ordered Mg0.5Zn0.5O (R-3m), ε_biax = +2% in the (0001) plane, all other strains zero / mBJ (remark: doubtful) / hole mass (harmonic mean over directions) 1.528 m_e
ordered Sc0.625Al0.125In0.25N (P2), (001) biaxial strain, ε = -1.5% / PBE / hole mass (harmonic mean over directions) 0.519 m_e
Pb3HfZrTiO9 (P3m1), +1% biaxial strain in the (0001) plane / r2SCAN / hole mass (harmonic mean over directions) 0.730 m_e / energy relative to the unstrained cell 2.347 meV/atom / mean in-plane stress, positive in tension 2.976 GPa
ZnSiO3 (Imm2), started as Imm2 / r2SCAN / hole mass (harmonic mean over directions) 1.050 m_e
brookite TiO2, uniaxially strained by +3% along [010], zero transverse strain / GFN1-xTB (tight binding) / hole mass (harmonic mean over directions) 2.286 m_e / energy relative to the unstrained cell 6.340 meV/atom / uniaxial stress, positive in tension 6.915 GPa; vs lab value: unstrained TiO2 (anatase, I41/amd): hole mass = 0.8 m_e
LaAgTa2O7 (I-4m2), -3% [110] uniaxial strain / PBEsol (remark: doubtful) / hole mass (harmonic mean over directions) 6.079 m_e
ordered CuGa0.5Al0.5O2 (P-3m1) / optB86b-vdW (remark: doubtful) / hole mass (harmonic mean over directions) 7.180 m_e
GaF3 (R-3c) / PBEsol (remark: doubtful: two programs disagree under PBEsol) / hole mass (harmonic mean over directions) 4.178 m_e
ordered Zr0.25Ti0.75O2 (P-4m2), (110) biaxial strain, ε = -2.4% / GFN1-xTB (tight binding) (remark: doubtful) / hole mass (harmonic mean over directions) 1.270 m_e
InGa4P5 (I-4m2), on the lattice of InGa4As5 / revPBE+D3(BJ) / hole mass (harmonic mean over directions) 0.130 m_e
ordered PbHf0.5Ti0.5O3 (P4mm) / PBEsol+U / hole mass (harmonic mean over directions) 0.524 m_e / shear modulus (Hill average) 46.67 GPa / Young's modulus (Hill average) 124.5 GPa / elastic constant C11 261.4 GPa / elastic constant C12 88.05 GPa
cubic K2SnBr6 (Fm-3m), at 2 GPa / GLLB-SC (remark: doubtful) / hole mass (harmonic mean over directions) 1.046 m_e
Pb2MgBr6 (P-3m1) / PBE (remark: doubtful) / hole mass (harmonic mean over directions) 1.672 m_e
Tl3AsS3 (R3m) / LDA / hole mass (harmonic mean over directions) 0.357 m_e
NaBrF2 (R-3m) / PBEsol+D3(BJ) / hole mass (harmonic mean over directions) 2.318 m_e
PbCaHf2O6 (P4/mmm) / PBEsol (remark: doubtful) / hole mass (harmonic mean over directions) 0.516 m_e
ordered In0.5Ga1.5O3 (Cm) / PBE (remark: doubtful) / hole mass (harmonic mean over directions) 3.617 m_e
ordered InTe0.125S0.125Se0.75 (Cm) / r2SCAN+D3(BJ) / hole mass (harmonic mean over directions) 0.235 m_e
cubic perovskite RbMgF3 (Pm-3m) / LDA (remark: doubtful) / hole mass (harmonic mean over directions) 2.551 m_e
BaSrTi2O6 (I4mm), +1.5% uniaxial strain along [100] / GLLB-SC (remark: doubtful) / hole mass (harmonic mean over directions) 1.381 m_e
ScGa2BN4 (Pm) / LDA / hole mass (harmonic mean over directions) 0.465 m_e
InS, two-dimensional crystal, ΔL/L_0 = +1.6% along the in-plane direction orthogonal to a shortest lattice vector, other dimensions clamped / PBE+D2 (remark: doubtful) / hole mass (harmonic mean over directions) 3.443 m_e
PbSrZr2O6 (Amm2) / WC / hole mass (harmonic mean over directions) 1.459 m_e
ZrI4 (P-43m), (001) biaxial strain, ε = -2% / LDA / hole mass (harmonic mean over directions) 0.888 m_e / energy relative to the unstrained cell 2.109 meV/atom / mean in-plane stress, positive in tension -0.380 GPa
rock-salt SrTe (Fm-3m) / LDA / hole mass (harmonic mean over directions) 0.311 m_e
TlCaLaMoO6 (F-43m) / LDA / hole mass (harmonic mean over directions) 1.041 m_e
LaYAl2O6 (I-42m), (001) biaxial strain, ε = +2.4% / PBEsol (remark: doubtful) / hole mass (harmonic mean over directions) 2.165 m_e
SnGeSi4O12 (C2), (001) biaxial strain, ε = +2% / PBE (remark: doubtful) / hole mass (harmonic mean over directions) 3.382 m_e
ordered W0.75Mo0.25Te2 (P-6m2), (0001) biaxial strain, ε = -3% / LDA / hole mass (harmonic mean over directions) 0.572 m_e
ordered Sr0.5Ba0.5HfO3 (P4/mmm) / PBE (remark: doubtful) / hole mass (harmonic mean over directions) 1.271 m_e
TaSbO5 (Cmcm) / PBEsol (remark: doubtful) / hole mass (harmonic mean over directions) 1.565 m_e
ordered Mg0.25Zn0.75Se0.5Te0.5 (P3m1), ε_biax = +2.4% in the (0001) plane, all other strains zero / AM05 / hole mass (harmonic mean over directions) 0.327 m_e / energy relative to the unstrained cell 10.49 meV/atom / mean in-plane stress, positive in tension 2.440 GPa